Calculated properties

Crystal & System & Theory & Remark & Log10 of the reaction probability per collision (400 °C) \\
\hline
bare Mo(110) surface & reaction [C8H17S]* + MoCl5 → Cl* + [C8H17S]MoCl4* at a full inhibitor layer of 1-octanethiol (bound by OctSH → C8H17S* + ½ H2; 5.9 per nm²), 1.54 nm² surface unit cell, gas-phase pressure of 10 Pa & transition-state theory on rev-vdW-DF2//r2SCAN+rVV10 & not checked against measurements; from a constrained structure, not a true saddle; the top may be a constrained point on the way into the layer; with estimated vibrations & -22.1 \\